Task: estimate the HSE06 result for forsterite (magnesium orthosilicate).
Answer: formation enthalpy -2.93 eV per atom
When it is measured, the formation enthalpy is -2174 kJ/mol (298 K).

Task: estimate the HSE06 result for triclinic LiCuSi<sub>2</sub>B<sub>12</sub> [#2].
Answer: theoretical energy gap 2.23 eV